First-principles data

## C vacancy near the interface of SiO₂ on the (11-20) face of 4H-SiC, on the 4H-SiC side, 5.3 Å from interface 1, site with 4 Si nearest neighbors
hybrid DFT (HSE06) results
remark: one site in one model; this method missed its lab check
E_opt(+2 → +1) above E_V of 4H-SiC: 2.08 eV
lattice relaxation energy following the vertical +2 → +1 transition: 0.55 eV
E_opt(+1 → +2) above E_V of 4H-SiC: 0.84 eV
lattice relaxation energy following the vertical +1 → +2 transition: 0.68 eV
mass-weighted displacement ΔQ between charge states +2 and +1: 2.2 amu^½ Å